Relaxed structures from a DFT study of a Si dangling bond (backed by three C) near the interface of SiO2 on the polar faces of 4H-SiC

They can include metastable forms and reference structures, such as a clean host or a free molecule. Learned potentials proposed many of the starting structures, and made any amorphous part.

A reaction's end (C91FH9O64Si120), relaxed in HSE06:
285
Lattice="11.0972 0 0 -0.4268 11.089 0 -0.8096 0.6209 25.9901" pbc="T T T"
C 4.061 4.63 0.521
C 3.165 7.623 0.631
C 7.961 1.047 0.735
C 4.933 1.631 0.651
C 0.966 5.299 0.726
C 6.152 6.862 0.708
C 8.271 9.03 0.708
C 10.848 0.112 0.775
C 1.885 2.381 0.766
C 10.011 3.052 0.798
C 7.03 3.89 0.784
C 9.181 6.067 0.808
C 0.179 8.289 0.808
C 5.301 9.816 0.786
C 2.315 10.56 0.764
Si 3.626 2.894 1.24
Si 2.749 5.85 1.175
Si 5.735 5.129 1.302
Si 4.872 8.085 1.335
Si 1.892 8.818 1.346
Si 7.03 10.326 1.273
Si 1.457 0.661 1.386
Si 6.594 2.175 1.355
Si 0.604 3.578 1.389
Si 8.734 4.32 1.394
Si -0.229 6.584 1.439
Si 7.851 7.321 1.352
Si 9.978 9.499 1.381
Si 4.032 11.042 1.365
Si 9.63 1.364 1.503
C 2.747 5.842 3.124
C 6.59 2.151 3.238
C 3.618 2.896 3.164
C 5.725 5.111 3.198
C 7.872 7.319 3.233
C 4.873 8.072 3.216
C 1.901 8.805 3.232
C 7.03 10.313 3.19
C 4.031 11.036 3.241
C 1.465 0.667 3.263
C 9.598 1.387 3.335
C 0.616 3.608 3.265
C 8.732 4.357 3.264
C -0.225 6.571 3.29
C 9.995 9.52 3.26
Si 5.306 3.386 3.842
Si 2.338 4.125 3.819
Si 4.444 6.341 3.821
Si 1.494 7.071 3.848
Si 6.588 8.572 3.831
Si 6.167 0.428 3.859
Si 3.181 1.178 3.856
Si 0.207 1.895 3.919
Si 8.294 2.633 3.888
Si 10.441 4.843 3.889
Si 7.434 5.595 3.853
Si 9.577 7.803 3.885
Si 3.603 9.307 3.862
Si 0.615 10.025 3.877
Si 8.721 10.75 3.897
C 6.166 0.417 5.748
C 5.308 3.38 5.739
C 2.34 4.125 5.727
C 7.437 5.596 5.742
C 4.449 6.343 5.722
C 1.49 7.073 5.74
C 6.585 8.566 5.729
C 3.18 1.173 5.755
C 0.196 1.897 5.79
C 8.292 2.632 5.766
C 10.438 4.849 5.765
C 9.58 7.807 5.765
C 3.603 9.304 5.753
C 0.617 10.029 5.769
C 8.719 10.754 5.774
Si 1.477 0.668 6.395
Si 9.573 1.395 6.379
Si 6.581 2.137 6.371
Si 3.608 2.893 6.38
Si 0.636 3.628 6.372
Si 8.722 4.361 6.366
Si 5.724 5.111 6.353
Si 2.758 5.844 6.373
Si -0.221 6.578 6.362
Si 7.859 7.328 6.354
Si 4.88 8.068 6.362
Si 1.903 8.798 6.38
Si 10.005 9.532 6.391
Si 7.01 10.278 6.389
Si 4.033 11.027 6.382
C 9.57 1.392 8.249
C 0.639 3.629 8.247
C 8.725 4.358 8.241
C 5.72 5.113 8.234
C -0.217 6.584 8.235
C 7.856 7.335 8.228
C 1.473 0.672 8.281
C 6.576 2.127 8.252
C 3.609 2.887 8.277
C 2.754 5.843 8.268
C 4.883 8.066 8.255
C 1.903 8.8 8.268
C 10.005 9.537 8.272
C 7.009 10.282 8.279
C 4.031 11.023 8.276
Si 10.034 3.106 8.839
Si 6.984 3.859 8.828
Si 9.156 6.116 8.811
Si 7.868 0.92 8.91
Si 4.878 1.654 8.931
Si 1.904 2.404 8.913
Si 4.028 4.61 8.908
Si 1.047 5.347 8.896
Si 6.158 6.832 8.878
Si 3.185 7.568 8.901
Si 0.193 8.304 8.886
Si 8.291 9.048 8.894
Si 5.303 9.786 8.913
Si 2.328 10.528 8.9
Si -0.67 11.268 8.898
C 10.045 3.094 10.697
C 6.973 3.849 10.676
C 9.153 6.121 10.657
C 7.87 0.925 10.819
C 1.9 2.413 10.814
C 4.03 4.612 10.813
C 1.044 5.343 10.8
C 6.158 6.83 10.772
C 3.189 7.57 10.802
C 0.189 8.298 10.773
C 8.289 9.047 10.787
C 5.303 9.786 10.816
C 2.325 10.534 10.784
C -0.675 11.276 10.788
C 4.873 1.653 10.857
Si 8.723 4.354 11.079
Si 1.466 0.681 11.393
Si 9.58 1.427 11.446
Si 6.596 2.167 11.447
Si 0.595 3.622 11.444
Si 5.763 5.094 11.382
Si 2.755 5.846 11.432
Si -0.267 6.56 11.366
Si 7.873 7.299 11.373
Si 1.897 8.812 11.384
Si 10.008 9.544 11.381
Si 7.014 10.282 11.432
Si 3.592 2.903 11.488
Si 4.896 8.06 11.452
Si 4.018 11.002 11.471
C 8.728 4.337 12.801
C 1.47 0.681 13.248
C 5.803 5.082 13.261
C 2.762 5.871 13.345
C -0.29 6.529 13.267
C 7.893 7.265 13.266
C 1.883 8.809 13.253
C 10.013 9.556 13.251
C 7.014 10.279 13.321
C 9.574 1.451 13.422
C 6.608 2.18 13.381
C 3.57 2.926 13.435
C 0.553 3.625 13.391
C 4.915 8.053 13.39
C 4.015 10.983 13.393
Si 10.184 4.784 13.83
Si 7.624 5.431 13.781
Si 1.412 7.096 13.781
Si 9.587 7.811 13.817
Si 3.155 1.154 13.945
Si 8.344 2.881 13.862
Si 4.54 6.299 13.919
Si 6.657 8.523 13.946
Si 0.616 10.052 13.866
Si 8.724 10.771 13.921
Si 6.163 0.43 13.966
Si 0.218 1.875 13.98
Si 5.327 3.418 13.96
Si 2.234 4.196 14.036
Si 3.559 9.215 14.024
C 8.704 4.405 15.114
F 1.155 7.346 15.338
O 4.739 6.152 15.54
O 9.528 7.915 15.454
O 0.673 10.224 15.507
O 6.065 0.426 15.584
O 2.951 1.036 15.574
O 0.423 1.66 15.639
O 5.446 3.628 15.588
O 2.016 4.469 15.631
O 6.988 8.551 15.577
O 3.345 8.93 15.635
O 8.739 10.492 15.55
Si 8.483 8.983 16.109
Si 1.531 0.551 16.203
H 8.688 4.442 16.198
Si 5.046 4.892 16.531
H 0.015 6.537 16.477
O 0.173 5.681 16.893
Si 6.227 0.745 17.147
H 10.401 1.784 17.079
Si 2.211 5.148 17.126
Si 3.11 8.239 17.11
O 2.546 6.74 17.206
O 7.453 1.778 17.312
O 3.744 4.537 17.393
O 6.16 5.264 17.647
H -0.296 5.697 17.732
O 8.78 8.894 17.67
O 4.89 1.444 17.752
O 4.579 8.239 17.767
O 1.226 11.5 17.803
O 10.024 1.57 17.941
O 6.117 10.422 17.888
O 2.106 9.115 18.038
Si 8.603 2.152 18.379
O 8.682 3.776 18.513
O 1.533 4.507 18.47
Si 5.612 9.079 18.645
O 8.97 6.442 18.73
Si 8.409 7.964 18.932
Si 1.505 10.328 18.917
O 6.806 8.063 19.043
Si 4.566 2.179 19.165
Si 5.81 5.033 19.242
O 3.003 2.504 19.379
O 5.456 3.473 19.432
Si 8.647 5.042 19.516
O 0.099 10.024 19.647
H 4.767 5.921 19.747
O 8.184 1.449 19.774
Si 1.917 3.623 19.757
O 4.899 9.528 20.008
O 7.167 5.243 20.117
O 2.547 10.657 20.136
O 9.092 8.573 20.242
O 5.036 1.121 20.283
O 0.541 2.94 20.287
O 9.751 4.799 20.662
Si 4.087 10.741 20.669
Si -0.977 9.682 20.8
O 2.46 4.564 20.99
Si 8.669 1.135 21.276
Si -0.532 3.563 21.336
O 9.254 10.955 21.294
O 9.513 2.431 21.766
O 1.061 6.658 21.774
O -0.21 8.999 22.053
O 7.345 0.893 22.195
Si 1.641 5.208 22.23
O 4.509 10.657 22.232
O 0.369 4.215 22.536
Si 0.206 7.62 22.758
Si 5.617 11.512 23.064
O 9.972 6.795 23.217
O 2.499 5.485 23.572
O 5.221 1.566 23.827
O 1.15 7.917 24.043
O 8.825 4.464 24.124
O 4.128 3.701 24.242
O 9.759 2.037 24.344
O 5.065 5.997 24.324
O 3.934 8.192 24.281
O 6.672 8.249 24.297
O 2.374 10.117 24.346
O 6.16 10.654 24.308
O -0.004 11.254 24.346
O 2.627 1.584 24.377
O 8.707 10.382 24.353
Si 9.589 5.879 24.485
Si 3.679 5.168 24.634
Si 4.083 2.201 24.754
Si 5.313 7.518 24.832
Si 2.438 8.564 24.772
Si 7.312 9.675 24.846
Si 1.496 11.325 24.913
Si 9.629 11.631 24.904
Si 8.792 3.125 25.066
O -0.103 5.669 25.306
O 7.442 2.148 25.35
O 8.551 6.766 25.366
H 0.994 3.01 25.662
H 6.249 4.5 25.68
H -0.651 8.865 25.704
H 4.461 10.447 25.684

A reaction's end (C91FH9O64Si120), relaxed in HSE06:
285
Lattice="11.0972 0 0 -0.4268 11.089 0 -0.8096 0.6209 25.9901" pbc="T T T"
C 4.06 4.645 0.518
C 3.165 7.637 0.636
C 7.962 1.06 0.741
C 4.934 1.645 0.655
C 0.968 5.313 0.731
C 6.153 6.876 0.712
C 8.272 9.044 0.711
C 10.849 0.126 0.778
C 1.886 2.394 0.771
C 10.012 3.065 0.802
C 7.031 3.903 0.789
C 9.182 6.081 0.814
C 0.18 8.303 0.813
C 5.303 9.829 0.79
C 2.316 10.574 0.769
Si 3.627 2.909 1.243
Si 2.75 5.864 1.18
Si 5.735 5.142 1.305
Si 4.873 8.099 1.34
Si 7.032 10.34 1.28
Si 1.458 0.675 1.391
Si 6.595 2.188 1.361
Si 0.606 3.592 1.396
Si 8.735 4.333 1.4
Si -0.228 6.597 1.445
Si 7.852 7.334 1.357
Si 1.893 8.832 1.352
Si 9.979 9.513 1.387
Si 4.033 11.056 1.37
Si 9.631 1.378 1.509
C 2.748 5.855 3.129
C 6.592 2.164 3.243
C 3.619 2.91 3.168
C 5.725 5.125 3.202
C 7.873 7.332 3.238
C 4.875 8.085 3.221
C 1.903 8.818 3.237
C 7.032 10.326 3.196
C 4.033 11.049 3.247
C 1.467 0.681 3.268
C 9.6 1.401 3.34
C 0.618 3.622 3.27
C 8.733 4.37 3.27
C -0.224 6.585 3.295
C 9.997 9.534 3.265
Si 5.307 3.4 3.847
Si 2.34 4.138 3.825
Si 4.445 6.354 3.826
Si 6.589 8.585 3.837
Si 6.169 0.442 3.865
Si 3.183 1.192 3.861
Si 0.209 1.908 3.926
Si 8.296 2.646 3.895
Si 10.443 4.857 3.896
Si 7.435 5.608 3.858
Si 1.495 7.085 3.854
Si 9.579 7.817 3.892
Si 3.604 9.32 3.868
Si 0.616 10.039 3.884
Si 8.723 10.763 3.903
C 5.31 3.394 5.744
C 2.342 4.139 5.734
C 7.439 5.609 5.747
C 4.45 6.357 5.727
C 1.492 7.087 5.747
C 6.587 8.579 5.734
C 6.168 0.43 5.754
C 3.182 1.187 5.761
C 0.199 1.911 5.797
C 8.294 2.645 5.772
C 10.441 4.863 5.772
C 9.582 7.82 5.771
C 3.605 9.318 5.76
C 0.619 10.043 5.776
C 8.721 10.767 5.78
Si 1.48 0.682 6.404
Si 9.577 1.408 6.385
Si 6.583 2.15 6.377
Si 3.611 2.907 6.388
Si 0.639 3.642 6.381
Si 8.725 4.374 6.372
Si 5.725 5.125 6.359
Si 2.76 5.857 6.382
Si -0.218 6.592 6.37
Si 7.861 7.341 6.36
Si 4.882 8.081 6.369
Si 1.905 8.812 6.389
Si 10.008 9.545 6.399
Si 7.012 10.291 6.395
Si 4.035 11.04 6.39
C 8.728 4.372 8.247
C 5.721 5.127 8.24
C -0.214 6.597 8.244
C 7.859 7.348 8.233
C 1.477 0.686 8.29
C 9.575 1.405 8.255
C 6.578 2.14 8.256
C 3.611 2.902 8.284
C 0.643 3.644 8.256
C 2.756 5.857 8.277
C 4.883 8.079 8.261
C 1.905 8.813 8.277
C 10.009 9.55 8.28
C 7.011 10.294 8.284
C 4.033 11.036 8.283
Si 10.039 3.12 8.846
Si 6.987 3.873 8.83
Si 9.16 6.131 8.819
Si 7.873 0.932 8.912
Si 4.879 1.667 8.937
Si 1.907 2.417 8.924
Si 4.028 4.625 8.918
Si 1.05 5.362 8.909
Si 6.161 6.846 8.883
Si 3.186 7.58 8.913
Si 0.196 8.316 8.899
Si 8.294 9.061 8.9
Si 5.305 9.799 8.919
Si 2.33 10.54 8.912
Si -0.666 11.281 8.906
C 10.051 3.108 10.705
C 6.977 3.862 10.677
C 9.158 6.137 10.665
C 7.877 0.936 10.817
C 1.904 2.427 10.827
C 4.029 4.629 10.824
C 1.048 5.358 10.816
C 6.161 6.844 10.774
C 3.19 7.582 10.815
C 0.192 8.31 10.787
C 8.293 9.06 10.792
C 5.306 9.798 10.821
C 2.326 10.544 10.796
C -0.67 11.289 10.795
C 4.875 1.666 10.862
Si 8.728 4.369 11.081
Si 1.47 0.692 11.406
Si 9.585 1.44 11.449
Si 6.603 2.176 11.439
Si 5.766 5.108 11.38
Si -0.263 6.575 11.39
Si 7.875 7.313 11.378
Si 1.899 8.819 11.408
Si 10.012 9.557 11.392
Si 7.017 10.294 11.433
Si 3.596 2.919 11.499
Si 0.601 3.638 11.458
Si 2.754 5.864 11.46
Si 4.897 8.071 11.458
Si 4.02 11.014 11.477
C 8.733 4.351 12.802
C 1.474 0.695 13.261
C 5.809 5.094 13.256
C -0.295 6.543 13.288
C 7.889 7.281 13.27
C 1.885 8.818 13.273
C 10.015 9.571 13.261
C 7.017 10.292 13.319
C 9.581 1.466 13.424
C 6.62 2.185 13.362
C 0.56 3.643 13.412
C 2.76 5.891 13.377
C 4.916 8.061 13.395
C 4.019 10.994 13.399
C 3.579 2.941 13.458
Si 10.183 4.801 13.837
Si 7.628 5.446 13.777
Si 9.581 7.828 13.829
Si 8.348 2.892 13.858
Si 5.353 3.422 13.941
Si 4.546 6.305 13.924
Si 1.392 7.122 13.885
Si 6.652 8.539 13.947
Si 0.62 10.059 13.883
Si 8.726 10.79 13.921
Si 6.168 0.442 13.959
Si 3.16 1.164 13.956
Si 0.224 1.89 13.992
Si 3.56 9.223 14.028
Si 2.241 4.218 14.054
C 8.7 4.407 15.113
O 1.135 7.454 15.45
O 9.476 7.951 15.457
O 0.662 10.257 15.519
O 6.071 0.458 15.578
O 2.957 1.054 15.587
O 5.567 3.615 15.565
O 4.787 6.13 15.55
O 6.956 8.588 15.584
O 3.379 8.935 15.642
O 8.718 10.532 15.554
O 0.432 1.689 15.654
O 2.009 4.498 15.673
H 0.484 6.965 15.971
Si 8.452 9.025 16.108
Si 1.534 0.572 16.213
H 8.681 4.435 16.197
Si 5.197 4.876 16.504
F -0.372 5.878 16.952
Si 6.233 0.761 17.14
H 10.414 1.805 17.09
Si 2.448 5.076 17.134
Si 3.067 8.217 17.087
O 7.466 1.786 17.314
O 2.609 6.668 17.251
O 3.915 4.437 17.38
O 6.266 5.272 17.648
H 10.075 6.2 17.568
O 8.76 8.936 17.672
O 4.908 1.474 17.754
O 4.525 8.256 17.791
O 1.24 11.501 17.813
O 6.102 10.428 17.871
O 10.035 1.586 17.951
O 2.039 9.069 18.016
Si 8.612 2.162 18.384
O 1.569 4.516 18.367
O 8.688 3.788 18.528
Si 5.586 9.09 18.632
O 8.972 6.474 18.695
Si 8.385 8.005 18.925
Si 1.494 10.305 18.905
O 6.783 8.063 19.016
Si 4.583 2.21 19.164
Si 5.859 5.043 19.237
O 3.022 2.562 19.36
O 5.507 3.485 19.446
Si 8.673 5.062 19.514
Si 1.914 3.67 19.704
H 4.794 5.93 19.693
O 0.089 10.024 19.651
O 8.182 1.458 19.775
O 4.928 9.554 20.017
O 7.201 5.29 20.125
O 2.554 10.629 20.112
O 0.538 2.992 20.229
O 9.068 8.587 20.245
O 5.012 1.143 20.288
O 9.773 4.844 20.661
Si 4.086 10.752 20.666
Si -0.988 9.692 20.804
O 2.448 4.63 20.925
Si 8.672 1.155 21.277
Si -0.515 3.59 21.313
O 9.25 10.97 21.297
O 9.532 2.455 21.741
O 1.056 6.687 21.77
O -0.231 9.01 22.061
O 7.349 0.923 22.2
Si 1.653 5.239 22.202
O 4.508 10.679 22.23
O 0.399 4.222 22.51
Si 0.201 7.636 22.765
Si 5.619 11.531 23.064
O 9.973 6.801 23.222
O 2.521 5.503 23.539
O 5.223 1.582 23.832
O 1.149 7.93 24.047
O 8.83 4.474 24.126
O 4.124 3.713 24.243
O 9.755 2.047 24.34
O 5.071 6.01 24.326
O 3.933 8.201 24.286
O 6.673 8.263 24.302
O 2.374 10.13 24.349
O 6.163 10.667 24.303
O 2.629 1.595 24.38
O 8.709 10.393 24.357
O -0.002 11.267 24.35
Si 9.59 5.889 24.492
Si 3.681 5.184 24.627
Si 4.084 2.215 24.759
Si 5.314 7.53 24.837
Si 2.438 8.577 24.778
Si 7.312 9.69 24.849
Si 1.497 11.338 24.919
Si 9.63 11.644 24.908
Si 8.794 3.136 25.07
O -0.1 5.683 25.311
O 7.444 2.159 25.356
O 8.551 6.775 25.372
H 0.994 3.023 25.667
H 6.251 4.513 25.685
H -0.649 8.879 25.709
H 4.463 10.461 25.688
